DFT results

hexagonal FeTaSe2Te2 (space group P-6m2) by revPBE -> net magnetic moment μ 0.00 μ_B/atom
monoclinic ordered Si2.5Ge0.5P4 (space group Pm), ε_biax = +3% in the (010) plane by PW91 -> near-Fermi-level density of states (DOS, window half-width ≈ 0.4 eV) 0.174 states/eV per atom
AsP, nanosheet, in-plane strain: +1.5%, biaxial by PBE+D3 -> E_vac − E_VBM 4.67 eV
rhombohedral ScBi2GaO6 (space group R3) by SevenNet-l3i5 (machine-learned potential) (remark: without LO-TO splitting) -> highest phonon wavenumber at q = 0 (without LO–TO splitting) 637 cm⁻¹
rhombohedral CdCrSe2 (space group R3m) by SevenNet-0 (machine-learned potential) -> V/N 27.1 A^3/atom
monoclinic HgSiO3 (space group C2/m) by DFT-PBE (remark: doubtful: it includes the strain energy of another functional's geometry) -> ΔHf -1.53 eV per atom
rhombohedral ordered Mg0.5Zn0.5O (space group R-3m), uniaxial [1-100] strain of +1% by DFT-PBE (remark: without LO-TO splitting) -> highest phonon wavenumber at q = 0 (without LO–TO splitting) 522 cm⁻¹
rhombohedral IrCo3GeSi3 (space group R3) by DFT-PBEsol -> V/N 11.6 A^3/atom
GeGa2Te4, nanosheet by DFT-PBE -> lowest zone-centre optic mode frequency (negative when imaginary) -51.84 cm⁻¹
monoclinic Sc4YInN6 (space group Pm) by PW91 -> conduction-band effective mass 0.26 m0
orthorhombic NbTiS4 (space group Pmn21) by DFT-r2SCAN -> density ρ 3.825 g/cc, mean NN distance 2.403 angstrom, unit cell dimension a 3.392 angstrom, mean distance d_avg of the 3 nearest atoms from the S site 2.439 angstrom
monoclinic CSi4 (space group C2) by HSE06@PBE -> theoretical lowest direct bandgap 1.075 eV
monoclinic ordered Sn0.5Ge0.5Te (space group C2/m) by DFT-PBE -> theoretical Eg 0.17 eV
cubic CsBiO3 (space group Pm-3m), in the unit cell of RbBiO3 by DFT-PBEsol -> mean NN distance 2.305 angstrom, mean distance d_avg of the 12 nearest atoms from the Cs site 3.010 angstrom
orthorhombic Mg7PbSe6Te2 (space group Amm2) by HSE06@PBE -> theoretical Eg 2.38 eV
Sr2PbSnO6 (space group P4/mmm) by revPBE (remark: doubtful: it includes the strain energy of another functional's geometry) -> ΔHf -1.66 eV per atom
In6SbAs5 (space group P3m1) by DFT-PBE -> ΔHf -0.22 eV per atom
orthorhombic V2MoRu3Si3 (space group Amm2) by DFT-r2SCAN -> near-Fermi-level density of states (DOS, window half-width ≈ 0.2 eV) 0.908 states/eV per atom
orthorhombic Ru3Ni (space group Pmmm), at 2.5 GPa by PET-OMat-S (machine-learned potential) -> V/N 13.0 A^3/atom
tetragonal MnCuCd2 (space group P4/mmm), ε_biax = +2.4% in the (001) plane by DFT-PBEsol -> V/N 16.0 A^3/atom
orthorhombic Mg3SnO4 (space group Cmmm), in the unit cell of Mg3ZnO4 by DFT-PBE -> lowest zone-centre optic mode frequency (negative when imaginary) 101.4 cm⁻¹
monoclinic Ag2CoSn (space group Pm), non-spin-polarized by DFT (LDA) (remark: doubtful: it includes the strain energy of another functional's geometry) -> total energy with respect to the ferromagnetically initialised solution -39.48 meV per Co atom
In2SeS (space group Pmn21), at 6 GPa by RPBE+D3 -> hole conductivity effective mass (directional harmonic mean) 0.243 m0
Ge-III by DFT-PBE -> c33 73.01 GPa, c44 43.42 GPa, Poisson's ratio (Voigt–Reuss–Hill average) 0.181, theoretical Vickers hardness (Hv, empirical model) 6.327 GPa, polycrystalline longitudinal elastic wave velocity vl 4.383 km s⁻¹, speed of sound (shear waves, polycrystal) 2.736 km s⁻¹ [measured: Ge (Fd-3m): Poisson's ratio = 0.27 (298 K), microindentation hardness = 7.644 GPa, longitudinal speed of sound = 5.18 km/s (293 K), transverse speed of sound = 3.26 km/s]